DFT results

PBEsol predicts that PbSi6C7 [R3m] (-0.5% biaxial strain in the (0001) plane) has a lattice constant a of 3.147 Å, a lattice constant c of 54.93 Å, a density of 4.862 g/cm³, a mean distance to the nearest neighbour of 1.898 Å, a shortest distance from Si to its first shell of neighbours of 1.831 Å and a longest distance from Si to its first shell of neighbours of 1.920 Å.